Calculated properties

amorphous InGaZnO4 cooled from the melt at 270 K/ps, Zn atom (bonded to 4 O at 1.94 to 2.10 Å), defect-free, quenched sample 3; LAK on r2SCAN geometries (remark: such values missed their lab check; a learned potential made the glass); ⁶⁷Zn quadrupolar coupling constant C_Q: 25.6 MHz